## NaLi5(CO3)3 in Pm, no. 6
HSE results
formation energy: -1.92 eV/atom

## Fe6Ge2P in P-62m, no. 189
GGA-PBE results
formation energy: -0.23 eV/atom

## CdTe2 in Pa-3
r²SCAN results
formation energy: -0.31 eV/atom

## K2HfS3 in Fddd, no. 70
r²SCAN results
formation energy: -1.70 eV/atom